Calculated properties

PBE run on TiTaFe6 (P63/mmc) finished: highest spin magnetic moment among all atomic sites = 2.030 Bohr magnetons
PBE run on Mg2Ni4Ag6B (Fd-3m) finished: highest spin magnetic moment among all atomic sites = 0.000 Bohr magnetons